crystal	system	functional	remark	result
amorphous gallium-zinc oxide (1:1 Ga:Zn)	H atom (of a hydroxyl; nearest O at 0.989 and 1.73 Å; its O has Ga at 1.90 Å (which has 4 O), Zn at 2.14 Å (4 O), Zn at 2.33 Å (4 O)) at interstitial H (charge +1; as a hydroxyl; nearest metals Ga at 2.4 Å, Ga at 2.6 Å, Zn at 2.6 Å, Zn at 2.6 Å and Zn at 2.6 Å)	HSE06 on r²SCAN geometries	such values missed their lab check, which had only other elements; a learned potential made the glass; includes a lasting rearrangement of the glass	C_Q (e²qQ/h) of ²H 0.220 MHz; EFG tensor asymmetry 0.02
methylated amorphous SiO2 (a model of SiOCH), with 2.8 Si-CH3 and 1.4 OH per nm²	MoF6 adsorbed, 1.45 nm² cell	r²SCAN+rVV10	not checked against measurements; one patch of a glass that a learned potential made; the slab may have a lower form	molecular adsorption energy (negative if bound) -0.53 eV
SiCl2N(CH3)2* → N(CH3)2* + SiCl2* on Si-terminated tetragonal WSi2(112)	-	harmonic transition-state theory on rev-vdW-DF2	this method missed its lab check on barriers	log10(k1/s⁻¹), forward step, T = 200 °C 10.1; log10(k1/s⁻¹), forward step, T = 300 °C 10.6; log10(k1/s⁻¹), forward step, T = 400 °C 11.0; log10(k_rev/s⁻¹) at 300 °C, per site at unit coverages 10.0
gaseous Ga(NCO)2⁻	singlet, anion of: bis(isocyanato)gallium	ωB97X-D3(BJ)	-	Ga–N distance (center to ligand) 2.021 Å; angle N-Ga-N 93 °